Simulation summary

Task: estimate the HSE06 ΔSCF on r2SCAN+rVV10 geometries result for a C atom (in C5H7O2; bonded to H and 2 C) of reacted acetylacetone (enol) (split into C5H7O2 (on Y) and H (on O)) on bixbyite (Ia-3) Y2O3 with a hydroxylated (111) face carrying bridging OH at an areal density of 3.1 nm⁻² (adsorbed at an areal density of 0.52/nm²) (remark: not checked against measurements; other products may be lower).
Answer: ΔE_B(C 1s) relative to gas-phase acacH (C bonded to H and 2 C) -1.56 eV

Task: estimate the PBEsol ΔSCF on HSE06 geometries result for a C atom (bonded to 1 H at 1.09 Å and 3 Si at 1.86 to 1.87 Å; bonded to the added H; 3.9 Å into the 4H-SiC from the interface at the Si face (0001) of 4H-SiC) at a Si vacancy with added 3 H (charge -1; 3.4 Å into the 4H-SiC from the interface at the Si face (0001) of 4H-SiC) in a stack of SiO2 on the polar faces of 4H-SiC (remark: atoms' shifts narrowly missed their lab check; one small model of the interface).
Answer: defect-induced shift in the C 1s binding energy of the same atom -0.48 eV, ΔE_B^initial(C 1s) vs. the same atom without the defect -0.74 eV and C 1s chemical shift due to final-state effects, relative to the same atom in the defect-free system 0.26 eV

Task: estimate the HSE06 ΔSCF on r2SCAN geometries result for the C(O)–C(O) complex in m-ZrO2 (charge 0, on the O site with 4 Zr at 2.15 to 2.27 Å and the O site with 3 Zr at 2.05 to 2.16 Å, atom: C with 1 C at 1.37 Å and 3 Zr at 2.19 to 2.42 Å, part of the defect) (remark: such values missed their lab check).
Answer: C 1s core-level binding energy shift relative to interstitial C in charge state +4 -9.46 eV

Q: What does r2SCAN ΔSCF on r2SCAN+rVV10 geometries give for a C atom (bonded to 3 H and C) of intact adsorbed acetic acid on anatase TiO2(101) fluorinated to 5.2 terminal and 5.2 bridging F per nm² (adsorbed at an areal density of 0.86/nm²) (remark: not checked against measurements)?
A: The BE(C 1s) − BE(C 1s, C bonded to 3 H and C in AcOH gas) is 0.15 eV, the C 1s BE shift due to initial-state effects (ref. C bound to 3 H and C in AcOH vapour) is 1.42 eV and the C 1s BE shift due to final-state effects (ref. C bound to 3 H and C in AcOH vapour) is -1.27 eV.

Task: estimate the HSE06 ΔSCF on r2SCAN+rVV10 geometries result for a C atom (bonded to H, O and 2 C) of intact adsorbed iPrOH on clean GaAs(110) (adsorbed at an areal density of 0.74/nm²) (remark: not checked against measurements).
Answer: carbon 1s core-level binding-energy shift relative to carbon bonded to H, O and 2 carbon in gaseous 2-propanol -0.24 eV

Task: estimate the r2SCAN ΔSCF on r2SCAN+rVV10 geometries result for a C atom (in C2H6GaO3; bonded to 3 H and O) of the adsorbed product of the step O-GaMe2* + O3 → O-GaMe(OOOMe)* (earlier: GaMe3 binds at O-H and loses Me as CH4) on OH-terminated α-cristobalite SiO2(101) bearing 4.9 single Si–OH groups per square nanometer (adsorbed at an areal density of 0.61/nm²) (remark: not checked against measurements; the product may have lower forms).
Answer: C 1s XPS chemical shift vs. gas-phase Ga(CH3)3 (C bonded to 3 H and Ga) 1.95 eV, initial-state term of the C 1s core-level shift versus C with 3 H and Ga neighbours in GaMe3 vapour 2.12 eV and final-state relaxation contribution to the C 1s BE shift with respect to the C atom bonded to 3 H and Ga in the gas-phase TMG molecule -0.17 eV

Q: What does r2SCAN ΔSCF give for the Si(C)–P(C) complex in 4H-SiC (4H polytype, charge +1, on the C site with 4 Si at 1.88 to 1.90 Å and the C site with 4 Si at 1.89 Å, atom: C with 4 Si at 1.87 to 1.91 Å, 3.1 Å from the defect) (remark: such values missed their lab check)?
A: The ΔE_B(C 1s) relative to the same site in the perfect lattice is 0.47 eV, the C 1s BE shift referenced to the mean over C sites in the pristine host is 0.50 eV, the C 1s initial-state CLS vs. the equivalent site in defect-free bulk is 0.52 eV and the final-state contribution to the C 1s core-level shift relative to the same site in the perfect crystal is -0.05 eV.

Task: estimate the PBEsol ΔSCF on r2SCAN+rVV10 geometries result for a C atom (bonded to 3 H and N; one of 2 alike) of intact adsorbed SiH3(NMe2) on pristine Mo(110) (adsorbed at an areal density of 0.89/nm²) (remark: not checked against measurements; at best metastable, as a reacted form is lower).
Answer: core-level C 1s binding-energy shift (relative to C bonded to 3 H and N in gaseous SiH3(NMe2), after adding the adsorbate-free surface's work function) -1.38 eV

Q: What does RPBE ΔSCF on r2SCAN+rVV10 geometries give for a C atom (bonded to H, 2 C and Ru; C-C 1.43 to 1.44 Å, C-Ru 2.17 Å; one of 3 alike) of intact adsorbed Ru(EtCp)2 on bare Pd(111) (coverage 0.95 per nm²) (remark: not checked against measurements; partly dissociated, with a bond stretched by over 18%)?
A: The core-level C 1s binding-energy shift (relative to C bonded to H, 2 C and Ru in gaseous Ru(EtCp)2, a mean over 3 such atoms, after adding the adsorbate-free surface's work function) is -0.17 eV.

Task: estimate the PBEsol ΔSCF on r2SCAN+rVV10 geometries result for a C atom (in C6H18N3Sn; bonded to 3 H and N; C-N 1.47 Å; one of 5 alike) of the adsorbed product of the step Sn(NMe2)4 → Sn(NMe2)3* + NMe2* on clean m-HfO2(-111) (adsorbed at an areal density of 0.76/nm²) (remark: not checked against measurements; the product may have lower forms).
Answer: C 1s CLS w.r.t. C coordinated to 3 H and 1 N in a free Sn(NMe2)4 molecule 0.16 eV

Q: What does PBEsol ΔSCF on r2SCAN+rVV10 geometries give for a C atom (in COS; bonded to O and S, and to Si of the surface) of reacted COS (inserted into a surface Si-Si bond) on Si(100)-(2×1) with every dimer capped by one OH and one H, the OH groups aligned on one side of the row (adsorbed at an areal density of 0.85/nm²) (remark: not checked against measurements; the surface is metastable, as it has a lower form; other products may be lower; less sure, as electrons probably drifted into a level that the hole pulls down)?
A: The XPS chemical shift of C 1s vs. C bonded to O and S in the free COS molecule is -4.68 eV.

Task: estimate the PBEsol ΔSCF on r2SCAN+rVV10 geometries result for a C atom (bonded to H and 2 C, and to La of the surface; one of 2 alike) of intact adsorbed aniline on bare hexagonal La2O3(0001) (coverage 0.83 per nm²) (remark: not checked against measurements; a little less sure, as it converged slowly).
Answer: core-level C 1s binding-energy shift (relative to C bonded to H and 2 C in gaseous aniline, C-C 1.39 Å, the higher in binding energy of 2 such) -0.41 eV

Task: estimate the PBEsol ΔSCF on r2SCAN+rVV10 geometries result for a C atom (bonded to 2 H and 2 F) of intact adsorbed CH2F2 on Ru(0001), with a quarter layer of O in hcp hollows (2×2) (coverage 0.99 per nm²) (remark: not checked against measurements).
Answer: C 1s CLS (reference: C bonded to 2 H and 2 F in CH2F2 gas, adsorbate-free surface WF added) -1.95 eV

Q: What does r2SCAN ΔSCF on r2SCAN+rVV10 geometries give for a C atom (bonded to H and 2 C, and to W of the surface; one of 4 alike) of intact adsorbed MgCp2 on pristine W(110) (adsorbed at an areal density of 0.88/nm²) (remark: not checked against measurements; partly dissociated, with a bond stretched by over 18%)?
A: The core-level C 1s binding-energy shift (relative to C bonded to H, 2 C and Mg in gaseous MgCp2, after adding the adsorbate-free surface's work function) is -1.30 eV, the initial-state part of the C 1s shift (relative to C bonded to H, 2 C and Mg in gaseous MgCp2, after adding the adsorbate-free surface's work function) is 1.38 eV and the final-state (screening) part of the C 1s shift (relative to C bonded to H, 2 C and Mg in gaseous MgCp2, after adding the adsorbate-free surface's work function) is -2.68 eV.

Q: What does PBEsol ΔSCF on r2SCAN+rVV10 geometries give for a C atom (in C2H6Ga; bonded to 3 H and Ga; one of 2 alike) of reacted GaMe3 (split into C2H6Ga (on Ge) and CH3 (on Ge)) on Ge(100)-(2×1), with one H on each dimer atom (coverage 0.78 per nm²) (remark: not checked against measurements; other products may be lower)?
A: The C 1s XPS chemical shift vs. gas-phase Ga(CH3)3 (C bonded to 3 H and Ga) is -1.03 eV.

Q: What does PBEsol ΔSCF on r2SCAN+rVV10 geometries give for a C atom (bonded to H, 2 C and Ru; one of 5 alike) of intact adsorbed RuCpEt(CO)2 on pristine Cu(111) (adsorbed at an areal density of 1.14/nm²) (remark: not checked against measurements; a charge-transfer final state, so the main line may lie higher)?
A: The core-level C 1s binding-energy shift (relative to C bonded to H, 2 C and Ru in gaseous RuCpEt(CO)2, after adding the adsorbate-free surface's work function) is -0.63 eV.